r2SCAN meta-GGA gives the (001) surface of MgHfSb (space group P4/nmm) (14.7 Å film) a near-Fermi-level density of states (DOS, window half-width ≈ 0.2 eV) of 0.325 states/eV per atom.

B1WC predicts that MgO (magnesium oxide) (space group #72) has a calculated largest gap near EF of 4.598 eV and a calculated energy of the lowest unoccupied state relative to the highest occupied state of 4.598 eV. As measured, MgO (Fm-3m) has a band gap of 7.77 eV.

HSE06 hybrid DFT gives a neutral vacancy on the scandium sublattice (V_Sc) (13-fold site) in Sc3PtC (space group #74) (30 atoms/cell) (remark: doubtful: a label or description may not fit the structure that was computed) a near-Fermi-level density of states (DOS, window half-width ≈ 0.4 eV) of 0.542 states/eV per atom.

HSE06 hybrid DFT predicts that the (010) facet of NbCoGe (space group #62) (t_film = 3.7 Å) has a work function Φ of 4.6 eV.

PET-OMAD-S (machine-learned potential) predicts that a calcium dopant on a magnesium site (Ca_Mg) in MgRhPdZn (space group #216) (1 in every 8 substituted) has a substitutional energy of 0.8 eV.

r2SCAN meta-GGA predicts that an iridium dopant on a cobalt site (Ir_Co) in Hf5Co2Pt (space group #69) (1 in every 8 substituted) has a substitutional energy of -1.4 eV.

r2SCAN meta-GGA predicts that the (100) facet of AgGa2AsSe2 (space group #119) (t_film = 4.0 Å) has an IP of 4.5 eV.

HSE06 hybrid DFT gives the (010) surface of MnBiSe2Br (space group Pnma) (8.0 Å film) (remark: not the ground state) a net spin moment of 1.0 μ_B/atom.

HSE06 hybrid DFT predicts that InAl2P2As (space group P63mc) has an average volume per atom of 23 A^3/atom.

LDA (VWN) gives an yttrium dopant on a hafnium site (Y_Hf) (12-fold site) in Hf4ZrRh (space group #123) (dopant: Y, 25%) a near-Fermi-level density of states (DOS, window half-width ≈ 0.4 eV) of 1.302 states/eV per atom.

PBEsol+SOC gives the (110) surface of Ba2Cd (space group I4/mmm) (8.9 Å film) a calculated band gap of 0.0 eV.

r2SCAN+D3(BJ) predicts that a neutral Sc vacancy (4-fold site) in Sc2I3 (space group C2/m) (30-atom cell) has a maximum site-projected spin moment of 0.355 μB.

HSE06 hybrid DFT gives Sc3GaN4 (space group #12) a calculated minimum direct energy gap of 2.365 eV.

r2SCAN+rVV10 predicts that the (101) facet of Sc5IrNi4 (space group #123) (t_film = 9.2 Å) has a near-Fermi-level density of states (DOS, window half-width ≈ 0.2 eV) of 0.674 states/eV per atom.

HISS+SOC gives the (001) surface of Zr2MoSi6 (space group C222) (6.7 Å film) a near-Fermi-level density of states (DOS, window half-width ≈ 0.2 eV) of 0.343 states/eV per atom.

DFT (PBEsol) gives the (110) facet of Cs2GeBr6 (space group #225) (t_film = 11.3 Å) a calculated band gap of 0.9 eV.

DFT (PBEsol) gives RbSnCl2I (space group #11) an average volume per atom of 35 A^3/atom.

r2SCAN+D3(BJ) predicts that an iodine dopant on a sulfur site (I_S) (site 1 of 6) in Zn4S3Se (space group #8) (1 in every 12 substituted) has a calculated energy of the lowest unoccupied state relative to the highest occupied state of 0.000 eV.

vdW-DF predicts that Si substituting for Bi in cubic K3Bi (space group Fm-3m) (1 in 8) (remark: doubtful: the moment doesn't fit the electron count, so bands are partly filled on this k-mesh) has a calculated energy of the lowest unoccupied state relative to the highest occupied state of 0.000 eV.

HSEsol predicts that a neutral vacancy on the selenium sublattice (V_Se) (next to 3 In and 3 Sb) in a sheet of InSbSe3 (20 atoms/cell) has an IP of 5.5 eV.

HSE06 hybrid DFT gives GdFeC2 (space group #38) a net spin moment of 2.3 μ_B/atom.

HSE06 hybrid DFT predicts that the (110) facet of YZrZn2 (space group #123) (t_film = 4.8 Å) has a near-Fermi-level density of states (DOS, window half-width ≈ 0.2 eV) of 0.953 states/eV per atom.

DFT-LDA gives MnNi2 (space group #141) a net spin moment of 1.3 μ_B/atom.

r2SCAN meta-GGA predicts that the (010) facet of Sr2CaGa2Ge2 (space group #71) (t_film = 4.6 Å) has a mean nearest-neighbour (NN) spacing of 2.726 Å, a z_max − z_min of the slab's atomic positions of 3.145 Å and a shortest interatomic distance d_min of 2.475 Å.

MS-B86bl gives Pt2Pd (space group #139) a near-Fermi-level density of states (DOS, window half-width ≈ 0.2 eV) of 1.826 states/eV per atom and an avg. Fermi velocity vF of 3.501 10⁵ m/s.

SevenNet-l3i5 (machine-learned potential) gives a neutral B vacancy in Sc2Ir5B2Si (space group P4/mbm) (40-atom cell, from the pure elements) an energy of formation of 0.8 eV.

HSE12s gives Ta2NbMo8 (space group #12) a near-Fermi-level density of states (DOS, window half-width ≈ 0.4 eV) of 0.425 states/eV per atom.

DFT (PBEsol) predicts that a neutral vacancy on the germanium sublattice (V_Ge) in Fe6BGe2 (space group #189) (27 atoms/cell) has a near-Fermi-level density of states (DOS, window half-width ≈ 0.4 eV) of 0.735 states/eV per atom, a spin polarization near EF of -31.84 %, a total magnetic moment per cell of 37.64 μB and a maximum site-projected spin moment of 2.378 μB.

rev-vdW-DF2 gives the (11-20) facet of BaCu (space group #166) (t_film = 4.4 Å) a near-Fermi-level density of states (DOS, window half-width ≈ 0.2 eV) of 0.558 states/eV per atom.

HSE06 hybrid DFT predicts that a neutral vacancy on the selenium sublattice (V_Se) (next to 2 Cd and 2 Zn) in CdZn2Se3 (space group #119) (30 atoms/cell) has a calculated largest gap near EF of 2.096 eV and a calculated energy of the lowest unoccupied state relative to the highest occupied state of 2.096 eV.

HSE12s gives Ni4Ag3In3 (space group P-3m1) a near-Fermi-level density of states (DOS, window half-width ≈ 0.4 eV) of 0.372 states/eV per atom.

HSE06+D3(BJ) gives a hafnium dopant on a titanium site (Hf_Ti) in TiS3 (titanium trisulfide) (space group #11) (1 in every 8 substituted) (remark: doubtful: it includes the strain energy of another functional's geometry) a substitutional energy of -0.9 eV.